First-principles data

With GGA-PBEsol, we obtain for MgBe<sub>2</sub>ZnSe<sub>4</sub> in P-42m an atomic volume of 20.3 Å³/atom.